{"formula": "Ba4SnP", "sg": "P4/mmm", "case": "(101) surface, 9.1 Å film", "xc": "DFT (PBEsol)", "surface energy [J/m2]": 0.4}
{"formula": "GeSi6C", "sg": "#160", "case": "(11-20)-oriented surface, 7.4 Å thick", "xc": "DFT (r2SCAN)", "mean distance to the nearest neighbour [Å]": 2.162, "distance between the film's outermost nuclei [Å]": 6.427, "shortest distance between two atoms [Å]": 1.797}
{"formula": "SnGe5", "sg": "#115", "case": "substitutional Al on the Ge site (Al(Ge)) (site 3 of 6), sublattice concentration 1/20", "xc": "DFT (PBEsol)", "density of states within about 0.4 eV of the Fermi level [states/eV per atom]": 0.161}
{"formula": "Ag2Cu7", "sg": "#12", "case": "neutral Cu vacancy (V(Cu)) (next to 3 Ag and 9 Cu), silver-rich, 27 atoms/cell", "xc": "DFT (PBEsol)", "defect formation energy [eV]": 1.2}